Rb2BaS2 in P-3m1; r2SCAN; calculated density 3.48 g/cm3; energy relative to competing phases 82 meV/atom; E_coh 3.50 eV per atom
half-Heusler MnPtSn; r2SCAN+rVV10; ΔHf -0.54 eV per atom